Calculated properties

Within HSE06, interstitial K in α-quartz SiO2 (P3221) (charge 0, spin 1/2, about C1 symmetry, nucleus: O with 2 Si at 1.58 to 1.68 Å, 1.68 Å from the atom with the most spin) (remark: this charge is never the stable one) is found to have a ¹⁷O isotropic hyperfine coupling constant of -136 MHz, an anisotropic ¹⁷O hyperfine coupling constant b (A∥ = a + 2b) of -14.3 MHz, an electric quadrupole interaction constant eQV_zz/h of O-17 of -4.34 MHz, an asymmetry of the EFG tensor of 0.55, an atomic spin population (Voronoi partitioning) of 0.105 electrons and a l = 0 projected spin population in the atom's PAW sphere of 0.015 electrons.
The O atom (of those within 4 Å) whose 1s level changes most at an O vacancy (charge +2) in amorphous InGaZnO_x (In/Ga/Zn molar ratio 2/3/1) was studied in HSE06 on r2SCAN geometries (remark: such values missed their lab check; a learned potential made the glass; some sites include a lasting rearrangement of the glass), where its absolute value of C_Q(¹⁷O), averaged over 36 sites equals 4.29 MHz, its smallest magnitude of C_Q = e²qQ/h for ¹⁷O among 36 sites equals 1.59 MHz, its largest absolute ¹⁷O NQCC (C_Q) of 36 oxygen sites equals 6.96 MHz, its 1σ scatter of absolute ¹⁷O C_Q values over 36 sites equals 1.46 MHz, its mean absolute nuclear quadrupole coupling constant C_Q of oxygen-17 across the 8 sites bonded to 2 indium and 1 gallium neighbours equals 5.63 MHz and its site-averaged ¹⁷O quadrupolar coupling magnitude abs(C_Q) over 5 sites bonded to 2 In, 1 Ga and 1 Zn equals 2.90 MHz.